{"formula": "aqueous [Au(C2H8N2)(OH)]", "case": "linear, singlet, ligand bound by 1 amine N; ligand, in any protonation state: ethylenediamine", "xc": "ωB97M-V/SMD//B3LYP-D4 with no outer waters", "WBI(Au–N_amine)": 0.40, "Au–OH Wiberg bond index": 0.42}